Simulation summary

We ran HSE on FeF3 (Pm-3m) (spins up-down-up-down) and found that its largest spin moment on one atom is 4.147 μB and its energy relative to the parallel start is -55.87 meV per Fe atom. Experimentally, FeF3 (pyrochlore, Fd-3m) has an ordered moment of 3.32 μB (for Fe, neutron diffraction).
When Ag2GaAsSe4 (I-4, No. 82) is calculated with HSE, the onset of strong absorption (10 per μm) is 1.849 eV, the reflectance at 589 nm is 35.51 %, the refractive index at 589 nm is 3.260, the extinction coefficient at 589 nm is 1.440, the refractive index at 193 nm is 2.013 and the extinction coefficient at 193 nm is 1.549.
When ZrSnS3Se (Cm, No. 8) is calculated with SCAN+rVV10 (remark: doubtful: it includes the strain energy of another functional's geometry), the formation energy is -1.05 eV per atom.
When UMo2 (Cmcm) is calculated with r²SCAN, the volume is 18.3 Å³ per atom.
When ZnAl2B6 (P6/mmm, No. 191) is calculated with r²SCAN, the density is 3.942 g/cm³, the mean distance to the nearest neighbour is 1.941 Å, the lattice constant a is 5.220 Å, the lattice constant c is 3.288 Å and the mean distance from the Zn site to its 12 nearest neighbours is 2.403 Å.
We ran r2SCAN0 on RbErS2 (R-3m, No. 166) and found that its largest spin moment on one atom is 2.956 μB.
We ran vdW-DF-cx on CsNa2SbSe4 (I-42m) and found that its volume is 33.0 Å³ per atom.
When BaK2GeSSe3 (P1) (on the lattice of BaAg2GeSSe3) is calculated with BEEF-vdW, the hole mass (harmonic mean over directions) is 1.052 m_e.
We ran PET-OMAD-S (machine-learned potential) on PbSi4 (Imm2, No. 44) (on the lattice of SnSi4) and found that its shear modulus (Hill average) is 34.79 GPa, its Young's modulus (Hill average) is 90.98 GPa, its Poisson's ratio (Hill average) is 0.307, its longitudinal speed of sound in a polycrystal is 5.148 km/s, its transverse speed of sound in a polycrystal is 2.715 km/s and its elastic Debye temperature is 320.2 K.
We ran mBEEF on NaClF (I4/mmm, No. 139) (-1.6% biaxial strain in the (110) plane) (remark: doubtful: the cell may not be fully relaxed) and found that its computed band gap is 2.77 eV.
We ran GGA-PBEsol on YLuTi2O7 (C2, No. 5) and found that its volume is 14.3 Å³ per atom.
We ran r²SCAN on GeSc2S2Te2 (Imm2, No. 44) (-0.75% uniaxial strain along [010]) and found that its energy relative to the unstrained cell is 0.621 meV/atom and its uniaxial stress, positive in tension is -1.068 GPa.
When Fe2As2TeSe (P-1, No. 2) is calculated with LDA, the computed band gap is 0.40 eV.
When AgCuHgGeTe4 (Ama2) is calculated with PET-OMat-S (machine-learned potential), the lowest optical phonon at the zone centre (negative if imaginary) is 19.94 cm⁻¹.
We ran LDA+U on CrF6 (R-3) (at 2 GPa) and found that its volume is 10.3 Å³ per atom.
We ran HISS on high-temperature La2WO6 (-2.25% biaxial strain in the (001) plane, other dimensions held) and found that its computed smallest direct gap is 5.147 eV.